Compound  Space group  System  Functional  Remark  Result  experiment
InGa₃BP₅  Cm, No. 8  -  PBEsol  -  cell volume per atom 19 Å³ per atom  -
MoRu₂Co  P-6m2, No. 187  (11-20)-oriented surface, film thickness 4.0 Å  r2SCAN  -  ⟨d_NN⟩ 2.474 Å; height difference between the highest and lowest nuclei in the film 2.642 Å; separation of the closest pair of atoms 2.228 Å  -
GdSbO₄  P2/c, No. 13  -  optB86b-vdW+U+SOC  -  largest on-site spin moment 6.800 μB; largest single-atom μ_orb (magnitude) 0.008 μB  -
SnAsSe₃  R3m, No. 160  -  r2SCAN  -  mean density of states in a window of roughly ±0.2 eV centred on E_F 0.481 states/eV per atom  -
La₃In₂Ga₂  C2/m, No. 12  (010)-oriented surface, film thickness 10.4 Å  r2SCAN  -  ⟨d_NN⟩ 2.903 Å; height difference between the highest and lowest nuclei in the film 8.707 Å; separation of the closest pair of atoms 2.523 Å  -
Ti₂Te₃  C2/m, No. 12  -  r2SCAN  -  cell volume per atom 25 Å³ per atom  -
La₂Mn₂CGe₂  C2/m, No. 12  -  MACE-MPA-0 (machine-learned potential)  -  lowest zone-centre optic mode frequency (negative when imaginary) 71.28 cm^-1  -
A15 V₃Pd  -  Ca substitutional on vanadium, 8.33% Ca-doped  PBEsol  -  mean density of states in a window of roughly ±0.4 eV centred on E_F 1.187 states/eV per atom  -
TiNb2Zn6  P6/mmm  neutral H interstitial, 27-atom cell  r2SCAN  -  maximum host-atom displacement Δr_max 0.176 Å  -
Sc10TaGe5  Amm2  middle pair  r2SCAN  doubtful  pairwise interaction energy ΔE_int (positive = repulsive) 0.077 eV  -
Ti₃Ga  Pmmn, No. 59  (100)-oriented surface, film thickness 6.9 Å  HISS  -  calculated energy gap 0.0 eV  -
BaPtBiO6  P312  -  r²SCAN+D3(BJ)-ATM  -  mean density of states in a window of roughly ±0.4 eV centred on E_F 0.619 states/eV per atom  -
Cd₃Hg₃SeTe₅  P3m1, No. 156  neutral Se self-interstitial, supercell of 36 atoms  PBEsol0  -  calculated widest band gap in the vicinity of the Fermi level 1.511 eV; calculated highest occupied to lowest unoccupied eigenvalue gap 1.511 eV  -
Ti₃Cu₂Al₄  C2/m, No. 12  -  optB88-vdW  -  calculated energy gap 0.0 eV  -
SrYPt₂P₂  P-3m1, No. 164  (11-20)-oriented surface, film thickness 8.2 Å  WC  -  mean density of states in a window of roughly ±0.2 eV centred on E_F 0.624 states/eV per atom  -
USbS  P4/nmm, No. 129  Pu substitutional on U, 1 out of 8  PBEsol  -  a 4.003 Å; unit-cell parameter c 8.228 Å; average bond length at the dopant site (5 nearest neighbors) 2.854 Å; ΔV/V (per-atom volumes) 0.438 %  -
Y₂Ir₄CuP₃  P-4m2, No. 115  -  r²SCAN+SOC  -  mean density of states in a window of roughly ±0.4 eV centred on E_F 0.341 states/eV per atom  -
Ba₂Pt₂Al₃  C2/m, No. 12  -  HSE06  -  polycrystalline shear wave velocity 2.053 km s⁻¹; Debye temperature from elastic wave velocities 236.6 K  -
VW2Si6  Immm  (010) surface, 3.9 Å film  r²SCAN+rVV10  doubtful  work function Φ 4.5 eV  -
LaTl₅Te₄  C2/m, No. 12  (110)-oriented surface, film thickness 8.9 Å  r2SCAN  -  IP 4.6 eV  -
NbRhCuIn  F-43m, No. 216  (110)-oriented surface, film thickness 4.4 Å  HSE06  -  calculated energy gap 0.0 eV  -
BaIr₂Ga₃  Cmcm, No. 63  -  WC  -  mean density of states in a window of roughly ±0.4 eV centred on E_F 0.432 states/eV per atom  -
La2Pt3NiIn2  P3m1  (11-20) surface, 11.4 Å film  PBEsol  -  surface formation energy 1.2 J m⁻²  -
MgZn₃SeTe₃  Pmm2, No. 25  neutral Mg self-interstitial, 32-atom supercell, referenced to the pure elements  r²SCAN+SOC  doubtful: it includes the strain energy of another functional's geometry  E_form 1.0 eV  -
SrAl₂S₄  I422, No. 97  -  HSE06  -  elastic tensor component C33 126.3 GPa; elastic tensor component C44 23.83 GPa; polycrystalline Poisson's ratio ν (Hill average) 0.240; longitudinal wave speed c_L in a polycrystal 5.039 km s⁻¹; polycrystalline shear wave velocity 2.945 km s⁻¹; Debye temperature from elastic wave velocities 338.8 K  -
SnS2  Fd-3m  Si substituting for Sn, 12.5% Si  HSE06  -  calculated widest band gap in the vicinity of the Fermi level 1.915 eV; calculated highest occupied to lowest unoccupied eigenvalue gap 1.915 eV  SnS2 (P-3m1): band gap = 2.1 eV (n-type)
CsCaSbCl₆  P312, No. 149  (11-20)-oriented surface, film thickness 14.0 Å  HSE06  -  surface formation energy 0.2 J m⁻²  -
Co₂Se₃  R-3c, No. 167  (0001)-oriented surface, film thickness 5.2 Å  LDA  -  mean density of states in a window of roughly ±0.4 eV centred on E_F 0.978 states/eV per atom; spin polarisation in the vicinity of the Fermi level 5.22 %; largest on-site spin moment 0.498 μB  -
Mg₂TeSO₈  P-4m2, No. 115  -  HSE06  -  energy at which optical absorption first reaches 10 per micrometre 6.359 eV; reflectivity at 589 nm 2.694 %; index of refraction n for 589 nm light 1.393; k at 589 nm 0.000; index of refraction n for 193 nm light 1.712; k at 193 nm 0.206  -
Pt₅Se₉Te  P1, No. 1  Nb substitutional on Pt (site 5 of 5), 1 out of 10  r2SCAN  doubtful: it includes the strain energy of another functional's geometry  substitution energy -0.6 eV  -
HfZrO₄  I4₁md, No. 109  Sb substitutional on Hf, 1 out of 4  r2SCAN  -  total spin moment per cell 1 μB; largest on-site spin moment 0.197 μB  -
Nb₂V₃Rh  P6₃/mmc, No. 194  -  r2SCAN  -  a 5.010 Å; unit-cell parameter c 8.349 Å  -